Computed values

## LaTi0.75Ga0.25O3 (Pnma), random alloy
r2SCAN+U results
mixing enthalpy ΔH_mix: 4.9 meV atom⁻¹
interaction parameter of mixing Ω_mix: 0.131 eV per shared site
total spin moment per atom: 0.00 Bohr magnetons per atom
theoretical density: 6.41 g cm⁻³
(V − V_Vegard)/V_Vegard: 0.2 %

## Ti2Sc2Co4Ge7 (I4/mmm), random alloy
r2SCAN results
mixing enthalpy ΔH_mix: 5.4 meV atom⁻¹
interaction parameter of mixing Ω_mix: 0.081 eV per shared site
total spin moment per atom: 0.00 Bohr magnetons per atom
theoretical density: 7.18 g cm⁻³
(V − V_Vegard)/V_Vegard: -0.4 %

## Ni2Si0.75Fe0.25O4 (Fd-3m, #227), random solid solution
r2SCAN+U results
mixing enthalpy ΔH_mix: 4.5 meV atom⁻¹
interaction parameter of mixing Ω_mix: 0.167 eV per shared site
total spin moment per atom: 0.36 Bohr magnetons per atom
theoretical density: 5.38 g cm⁻³
(V − V_Vegard)/V_Vegard: 0.2 %

## PbxMn1−xS (x = 0.5) (Fm-3m, #225), random solid solution
r2SCAN+rVV10 results
remark: The cell didn't keep the structure that is given, since its atoms lie 0.36 Å (rms) from their sites, so its values are those of a distorted form
mixing enthalpy ΔH_mix: 83.0 meV atom⁻¹
interaction parameter of mixing Ω_mix: 0.664 eV per shared site
theoretical density: 6.08 g cm⁻³
(V − V_Vegard)/V_Vegard: 4.7 %

## Sc0.25Zr0.75Al3 (Pm-3m), random alloy
r2SCAN results
mixing enthalpy ΔH_mix: -4.5 meV atom⁻¹
interaction parameter of mixing Ω_mix: -0.096 eV per shared site
theoretical density: 3.91 g cm⁻³
(V − V_Vegard)/V_Vegard: 0.0 %

## Cd0.367Mg0.633CN2 (R-3m), random alloy
r2SCAN results
mixing enthalpy ΔH_mix: 8.0 meV atom⁻¹
interaction parameter of mixing Ω_mix: 0.138 eV per shared site
theoretical density: 3.43 g cm⁻³
(V − V_Vegard)/V_Vegard: 0.1 %

## BxV1−xN (x = 0.933) (P6_3/mmc, #194), random solid solution
r2SCAN+rVV10 results
mixing enthalpy ΔH_mix: 142.3 meV atom⁻¹
interaction parameter of mixing Ω_mix: 4.574 eV per shared site
total spin moment per atom: 0.00 Bohr magnetons per atom
theoretical density: 2.39 g cm⁻³
(V − V_Vegard)/V_Vegard: 6.0 %

## PbxHg1−xTe (x = 0.933) (Fm-3m, #225), random solid solution
r2SCAN+rVV10 results
mixing enthalpy ΔH_mix: 9.9 meV atom⁻¹
interaction parameter of mixing Ω_mix: 0.319 eV per shared site
theoretical density: 8.21 g cm⁻³
(V − V_Vegard)/V_Vegard: 0.3 %

## In0.896Ga0.104Se (P-6m2), random alloy
r2SCAN+rVV10 results
mixing enthalpy ΔH_mix: 4.2 meV atom⁻¹
interaction parameter of mixing Ω_mix: 0.091 eV per shared site
theoretical density: 5.42 g cm⁻³
(V − V_Vegard)/V_Vegard: 0.2 %

## SixCr1−xSe2 (x = 0.938) (P2_1/c, #14), random solid solution
r2SCAN+rVV10 results
mixing enthalpy ΔH_mix: 4.4 meV atom⁻¹
interaction parameter of mixing Ω_mix: 0.227 eV per shared site
total spin moment per atom: 0.04 Bohr magnetons per atom
theoretical density: 3.83 g cm⁻³
(V − V_Vegard)/V_Vegard: 0.1 %

## CrxZn1−xPt3 (x = 0.25) (Pm-3m, #221), random solid solution
r2SCAN results
mixing enthalpy ΔH_mix: -9.9 meV atom⁻¹
interaction parameter of mixing Ω_mix: -0.212 eV per shared site
theoretical density: 18.19 g cm⁻³
(V − V_Vegard)/V_Vegard: -0.1 %

## Ti(Te1−xSx)2 (x = 0.7575) (P-3m1, #164), random solid solution
r2SCAN+rVV10 results
mixing enthalpy ΔH_mix: 11.6 meV atom⁻¹
interaction parameter of mixing Ω_mix: 0.095 eV per shared site
theoretical density: 4.03 g cm⁻³
(V − V_Vegard)/V_Vegard: 3.4 %